DFT results

Within HSE06 ΔSCF on r²SCAN geometries, a Zn atom (neighbours O at 1.85, 1.85 and 2.06 Å; nearest metal Zn at 3.15 Å; 3.97 Å from the defect) at interstitial H (charge +1; as a hydroxyl; nearest metals Zn at 2.7 Å, Zn at 2.7 Å, Zn at 2.7 Å, Zn at 3.5 Å and In at 3.8 Å) in amorphous InGaZnO4 with a low mass density of 5.24 g cm⁻³ (remark: not checked against measurements; a learned potential made the glass; without the cell's charged background, about 0.2 eV higher per unit of positive charge) is found to have a core-level Zn 2p binding-energy shift (relative to its element's mean in the defect-free film) of 0.40 eV.